Simulation summary

Task: estimate the r2SCAN+rVV10 result for NaSb4Te7 (space group P-3m1, #164).
Answer: shear modulus μ 16 GPa and Young's modulus (Y) 40 GPa

Q: What does DFT-r2SCAN give for La2PbTe4 (space group I-42d, #122)?
A: The calculated bandgap is 1.6 eV.

Task: estimate the DFT (LDA) result for TiNb3C4 (space group Cmmm).
Answer: cell volume per atom 11 Å³/atom

Q: What does DFT-HSE06 give for V3AgO8 (space group P21/m, #11)?
A: The calculated E_g^dir is 2.68 eV, the mass density is 4.12 g/cm3 and the energy above the lowest-energy combination of other phases is 8 meV/atom.

Q: What does r2SCAN+rVV10 give for Ca2Rb2Si3O9 (space group Pc, #7)?
A: The mass density is 3.12 g/cm3, the energy above the lowest-energy combination of other phases is -2 meV/atom and the cohesive energy (E_coh) is 5.93 eV atom⁻¹.

Task: estimate the G0W0 from r2SCAN result for CuAu-ordered GaInP2 (start: r²SCAN, carriers: holes).
Answer: G0W0 hole effective mass along the lightest direction 0.43 mₑ, one-shot GW effective mass of holes in the heaviest direction 0.55 mₑ, assured valence-band density of states effective mass in the G0W0 approximation 0.51 mₑ, G0W0 Fermi surface complexity factor for holes 1.2 and assured Fermi surface complexity factor for holes from G0W0 1.2

Q: What does DFT-r2SCAN give for RuCr2 (space group Fd-3m, #227) (remark: the magnetic order is undecided)?
A: The largest local moment is 0.20 μ_B, the magnetic polarization J is 0.00 T, the magnitude of the spin polarization at the Fermi level is 0.00 % and the lowest energy among non-FM spin configurations, referenced to FM is 0.0 meV per magnetic atom.

Q: What does DFT-r2SCAN give for ZnCd2Se3 (space group Imm2, #44)?
A: The mass density is 5.48 g/cm3, the energy above the lowest-energy combination of other phases is 8 meV/atom and the cohesive energy (E_coh) is 2.65 eV atom⁻¹.

Q: What does r2SCAN+rVV10 give for Bi2Ca2Se5 (space group P-3m1, #164)?
A: The elongation of the Wulff shape is 1, the flatness of the equilibrium crystal shape is 3.72, the area fraction of the dominant facet family in the Wulff shape is 62 %, the mean surface energy of the equilibrium morphology is 0.29 J/m², the formation energy of a 5-nanometer particle is -1.178 eV atom⁻¹ and the Wulff crystal sphericity is 0.67.

Task: estimate the r2SCAN+rVV10 result for vanadium disulfide (VS2) (space group P63/mmc, #194).
Answer: exfoliation energy normalised by in-plane area 22.11 meV Å⁻²

Task: estimate the DFT-HSE06 result for Au2CuSbS4 (space group I-42m, #121).
Answer: mass density 6.60 g/cm3 and energy above the lowest-energy combination of other phases 171 meV/atom

Task: estimate the DFT-r2SCAN result for the (114) Pd7Fe surface (space group I4/mmm, #139).
Answer: work function φ 5.0 eV

Q: What does DFT-r2SCAN give for Bi2FeO6 (space group P321)?
A: The formation energy per atom is -1.2 eV atom⁻¹.

Q: What does DFT-r2SCAN give for NbTiAs (space group Pnma, #62)?
A: The mass density is 7.37 g/cm3, the energy above the lowest-energy combination of other phases is -22 meV/atom, the cohesive energy (E_coh) is 5.48 eV atom⁻¹ and the DOS(E_F) is 0.35 per eV per atom.

Q: What does DFT-HSE06 give for MoCaBa2O6 (space group Fm-3m, #225)?
A: The calculated bandgap is 3.5 eV.

Q: What does DFT-HSE06 give for V3LaO9 (space group P21/m, #11)?
A: The calculated E_g^dir is 4.22 eV.

Task: estimate the DFT-r2SCAN result for Yb2Te5O13 (space group P-1, #2) (remark: the magnetic order is undecided).
Answer: largest local moment 0.94 μ_B, magnetic polarization J 0.00 T and lowest energy among non-FM spin configurations, referenced to FM 0.0 meV per magnetic atom

Task: estimate the r2SCAN+rVV10 result for MgB12C2 (space group Imma, #74).
Answer: magnetization M 0.0 Bohr magnetons per atom

Task: estimate the DFT-r2SCAN result for Bi4MgO9 (space group P2/c).
Answer: STH level depth 0.75 eV and E_ST(h⁺) 0.261 eV

Q: What does the study of adsorption in HSE06 (starting from r2SCAN's structures) give for the (112) AlGaP2 surface (space group P-4m2, #115)?
A: The ΔE_ads(CO) at the HSE06 level is -0.51 eV.

Task: estimate the r2SCAN+rVV10 result for the (102) Th3SrAs4 surface (space group Pmmm, #47).
Answer: surface energy per unit area 0.9 J/m²

Q: What does DFT-PBEsol give for Hf2CuN (space group Cmcm)?
A: The mass density is 12.79 g/cm3, the energy above the lowest-energy combination of other phases is 28 meV/atom and the DOS(E_F) is 0.35 per eV per atom.

Q: What does G0W0 from r2SCAN give for MoW3Se8 (space group P-6m2, #187) (start: r²SCAN, carriers: holes)?
A: The G0W0 hole effective mass along the lightest direction is 0.63 mₑ, the one-shot GW effective mass of holes in the heaviest direction is 5.36 mₑ, the assured valence-band density of states effective mass in the G0W0 approximation is 0.91 mₑ, the G0W0 Fermi surface complexity factor for holes is 1.3 and the assured Fermi surface complexity factor for holes from G0W0 is 0.8.

Task: estimate the the study of adsorption in HSE06 (starting from r2SCAN's structures) result for the (001) WV surface (space group Cmmm, #65).
Answer: ΔE_ads(CO) at the HSE06 level -3.551 eV